With hybrid DFT (HSE06), we obtain for C<sub>6</sub>H<sub>10</sub>N<sub>4</sub>O<sub>6</sub> in C2/c a calculated direct gap E<sub>g</sub>^dir of 5.17 eV and a calculated energy gap including spin-orbit interaction of 5.11 eV.

Calculations on C<sub>9</sub>H<sub>13</sub>N<sub>5</sub>O<sub>5</sub> in P2<sub>1</sub> with r2SCAN+rVV10 yield a calculated direct gap E<sub>g</sub>^dir of 2.32 eV.

With hybrid DFT (HSE06), we obtain for Sr<sub>2</sub>Mn<sub>3</sub>Bi<sub>2</sub>O<sub>2</sub> in I4/mmm a calculated direct gap E<sub>g</sub>^dir of 0.22 eV.

Calculations on Bi<sub>2</sub>CrS<sub>4</sub> in C2/m with hybrid DFT (HSE06) yield a calculated direct gap E<sub>g</sub>^dir of 0.83 eV.

Calculations on K<sub>3</sub>Na<sub>3</sub>PbCl<sub>8</sub> in R-3m with hybrid DFT (HSE06) yield a calculated direct gap E<sub>g</sub>^dir of 5.27 eV, a calculated energy gap including spin-orbit interaction of 4.43 eV and a calculated direct gap E<sub>g</sub>,dir with spin-orbit coupling included of 4.65 eV.

Calculations on BaIn<sub>2</sub>ZrF<sub>8</sub> in P2/m with hybrid DFT (HSE06) yield a calculated direct gap E<sub>g</sub>^dir of 3.17 eV and a calculated energy gap including spin-orbit interaction of 3.06 eV.

With hybrid DFT (HSE06), we obtain for Ba3InSe4Cl in I4/mcm a calculated direct gap E<sub>g</sub>^dir of 3.36 eV, a calculated energy gap including spin-orbit interaction of 3.18 eV and a calculated direct gap E<sub>g</sub>,dir with spin-orbit coupling included of 3.29 eV.

With r2SCAN+U, we obtain for NpPuO<sub>4</sub> in R-3m a calculated direct gap E<sub>g</sub>^dir of 1.37 eV and a calculated energy gap including spin-orbit interaction of 1.22 eV.

With hybrid DFT (HSE06), we obtain for Cs2IrF6 in P-3m1 a calculated direct gap E<sub>g</sub>^dir of 2.23 eV.

Calculations on V<sub>2</sub>Os<sub>3</sub>Si<sub>2</sub> in R3m with hybrid DFT (HSE06) yield a calculated direct gap E<sub>g</sub>^dir of 1.31 eV, a calculated energy gap including spin-orbit interaction of 0.52 eV and a calculated direct gap E<sub>g</sub>,dir with spin-orbit coupling included of 1.19 eV.

Calculations on SrCrF6 in R-3 with hybrid DFT (HSE06) yield a calculated direct gap E<sub>g</sub>^dir of 3.35 eV.

With hybrid DFT (HSE06), we obtain for C<sub>12</sub>H<sub>12</sub>Br<sub>2</sub>CuN<sub>2</sub> in C2/c a calculated direct gap E<sub>g</sub>^dir of 3.03 eV.